Q: What does DFT-LDA give for a (010) slab of Cu2ZnSiS3Te [Cm] (3.8 Å slab)?
A: The ionisation energy is 5.41 eV.

Q: What does r²SCAN+D3(BJ) give for InSb3SeTe5 [R3m]?
A: The density of states within about 0.4 eV of the Fermi energy is 0.128 states/eV per atom.

Task: estimate the DFT-LDA result for a Bi substitutional on Sb in CsCl-type USb (substitution level 1/16).
Answer: substitution energy E_sub 0.64 eV

Q: What does GGA-PBEsol give for a (101) slab of Ti-Nb-Co compound Ti4NbCo5 [P4/mmm] (11.4 Å slab) (remark: doubtful)?
A: The density of states within about 0.2 eV of the Fermi energy is 0.953 states/eV per atom and the largest local spin magnetic moment μ_spin is 0.731 Bohr magnetons.

Q: What does GGA-PBEsol give for a (110) slab of SnSi3C2Ge2 [Fmm2] (7.4 Å slab)?
A: The surface formation energy is 1.08 J/m^2.

Q: What does HSE06 hybrid DFT give for Mo2CSi [P-6m2]?
A: The density of states within about 0.4 eV of the Fermi energy is 0.349 states/eV per atom.

Task: estimate the GGA-PBEsol result for a Ni substitutional on Co (next to 5 Co, 1 Ru and 8 Si) in RuCo4Si5 (ruthenium cobalt silicide) [P4/mmm] (substitution level 1/16).
Answer: density of states within about 0.4 eV of the Fermi energy 0.646 states/eV per atom

Q: What does r2SCAN meta-GGA give for the (10-10) surface of Ca6NiSb2 [P-62m] (7.1 Å film)?
A: The mean distance to the closest neighbouring atom is 3.055 Å, the height difference between the highest and lowest nuclei in the film is 5.671 Å and the min. internuclear distance is 2.918 Å.

Q: What does HSE06 hybrid DFT give for a 2D sheet of Cu2MoSe4 (copper molybdenum selenide) [I-42m] (2 layers thick)?
A: The ionisation energy is 5.86 eV.

Task: estimate the r2SCAN meta-GGA result for Y4CTe2 [C2/m].
Answer: average volume per atom 25.1 Å³/atom

Task: estimate the vdW-DF2 result for a neutral interstitial F atom in tetragonal PdO [P42/mmc] (32-atom supercell).
Answer: calculated E_LUMO − E_HOMO 0.000 eV

Q: What does rVV10 give for a 2D sheet of Ac2SiBr2 [P-3m1] (3 layers thick)?
A: The ionisation energy is 4.77 eV.

Q: What does GGA-PBEsol give for a neutral Ta vacancy in TaVO5 (tantalum vanadium oxide) [Pmc21] (28-atom supercell)?
A: The M_tot per cell is 5 Bohr magnetons and the largest local spin magnetic moment μ_spin is 1.028 Bohr magnetons.

Q: What does GGA-PBEsol give for a (101) slab of Ti4GeSi [P4/mcc] (3.9 Å slab)?
A: The surface formation energy is 2.17 J/m^2.

Task: estimate the GGA-PBEsol result for Pb substituting for Al (next to 3 Ag, 6 Al and 3 Cu) in Ag2CuAl4 [R3m] (1 in 16).
Answer: density of states within about 0.4 eV of the Fermi energy 0.338 states/eV per atom

Q: What does mBEEF give for a (001) film of HfCrP (about 8 Å thick, with Nb for the outermost Hf) (remark: doubtful)?
A: The density of states within about 0.2 eV of the Fermi energy is 0.674 states/eV per atom, the spin polarisation in the vicinity of the Fermi level is -20.17 % and the largest local spin magnetic moment μ_spin is 2.887 Bohr magnetons.

Q: What does r2SCAN meta-GGA give for TiV5Pd3 [Fmm2]?
A: The average distance between V and its 14 nearest neighbours is 2.815 Å.

Q: What does PET-OMat-S (machine-learned potential) give for the Ca-Ti-In-Ga compound CaTi2In3Ga [Fmm2]?
A: The bulk elastic modulus is 65 GPa.

Task: estimate the r²SCAN+D3(BJ)-ATM+SOC result for a (100) slab of Sc5AsSe5 [C2/m] (11.4 Å slab).
Answer: electron work function 3.67 eV

Q: What does HSE06 hybrid DFT give for an In substitutional on Zn in Rh4ZnGe2 (rhodium zinc germanide) [P4/mmm] (substitution level 1/4)?
A: The density of states within about 0.4 eV of the Fermi energy is 0.258 states/eV per atom.

Task: estimate the GGA-PBEsol result for a (001) slab of RhSb2 (rhodium antimonide) [P21/c] (6.0 Å slab).
Answer: surface formation energy 0.75 J/m^2

Q: What does GGA-PBEsol give for MgPd4As2 (magnesium palladium arsenide) [P1]?
A: The density of states within about 0.4 eV of the Fermi energy is 0.402 states/eV per atom.

Task: estimate the PBEsol+DMFT result for the Mn-Zn-Ga compound Mn2ZnGa [Fm-3m].
Answer: largest persistent d-electron local moment in the paramagnet 2.558 Bohr magnetons and largest unscreened (instantaneous) d-shell local moment 2.962 Bohr magnetons

Task: estimate the SCAN+rVV10 result for SbGaTe3 [P21/m].
Answer: calculated energy band gap 0.23 eV